DFT results

tetragonal (P42/nmc) ZrO2 with Ho on 12.5% of the cation sites and compensating vacancies on 3.12% of the O sites (stress-free, one quasi-random Zr28Ho4O62 cell) was studied in r2SCAN+rVV10, where its mean Born charge of holmium equals 4.00 e, its mean Born charge of zirconium equals 5.40 e and its mean Born charge of oxygen equals -2.69 e.